2H-AlCuO2 in P63/mmc, hexagonal, Mn dopant on a Cu site (Mn_Cu), 1 out of 8 by r²SCAN+rVV10 -> substitution energy -0.37 eV
HgCd3Mg2Te6 in P-4m2, tetragonal, Be dopant on a Mg site (Be_Mg), 1 out of 8 by HSE06 (remark: doubtful: it includes the strain energy of another functional's geometry) -> substitution energy 1.46 eV
Ge5Si in P21, N substituting for Ge (site 2 of 5), 1 in 20 by r²SCAN+SOC (remark: doubtful: it includes the strain energy of another functional's geometry) -> substitution energy 1.50 eV
A15 Nb3Te, Re dopant on a Nb site (Re_Nb), 1 out of 24 by r²SCAN+D3(BJ)-ATM -> substitution energy 1.37 eV
Ga2Co2Y in I4/mmm, tetragonal, Lu dopant on an Y site (Lu_Y), 1 out of 5 by HSE06 -> substitution energy 0.20 eV
Nb2Fe3Co in R-3m, Ga substituting for Co, 1 in 4 by r2SCAN -> substitution energy -0.47 eV
Sn3PdSr in I4mm, tetragonal, Zr dopant on a Sr site (Zr_Sr), 1 out of 5 by optB88-vdW (remark: doubtful: it includes the strain energy of another functional's geometry) -> substitution energy 2.91 eV
AlGa2Sb3 in Pmm2, orthorhombic, Cd dopant on a Ga site (Cd_Ga) (site 2 of 3), 1 out of 8 by r2SCAN -> substitution energy 0.75 eV
HgSe in P42/mnm, tetragonal, Ag dopant on a Hg site (Ag_Hg), 1 out of 16 by HSE06 (remark: doubtful: it includes the strain energy of another functional's geometry) -> substitution energy 1.03 eV
LaAu5 in P6/mmm, Sc substituting for La, 1 in 6 by r²SCAN+SOC (remark: doubtful: it includes the strain energy of another functional's geometry) -> substitution energy 1.37 eV
Sb4Te3 in R-3m, rhombohedral, Be dopant on a Sb site (Be_Sb) (6-fold site), 1 out of 16 by TM -> substitution energy 0.18 eV
Rh2MnS4 in I41/amd, tetragonal, Pd dopant on a Rh site (Pd_Rh), 1 out of 8 by MACE-MPA-0 (machine-learned potential) -> substitution energy 0.54 eV